Calculated properties

supported In_6 cluster on Mo(110) with a half-monolayer (2×1) adlayer of O in 3-fold hollows, prior to any reaction with the substrate by DFT (PBEsol) (remark: the same calculation in r2SCAN+rVV10 missed its lab check; a larger cell may hold a lower, longer shape) => energy change on going from the flat-lying to the heaped or upright form 0.45 eV
rhombohedral AlLaO3 (R-3c), erbium atom occupying an aluminum lattice site by DD-RSH-CAM => emission FWHM at room temperature for electron capture in charge state +1 0.78 eV